First-principles data

compound	system	method	remark	exit angle of the reflected Ar (from the normal) [degrees]	scattering angle of the reflected Ar (from its incident direction) [degrees]
SiO2 α-quartz (0001) with 9.7 geminal Si–OH per nm², following replacement of 9.7 OH per nm² with F	one impact of a neutral 25 eV Ar atom, incident along the normal, aimed at a point 0.1 Å from the highest Si atom, on a line that passes 0.91 Å from F 1.3 Å above the top and 0.10 Å from Si at the top, slab at 0 K	r²SCAN molecular dynamics	not checked against measurements; one trajectory, not a mean	7	173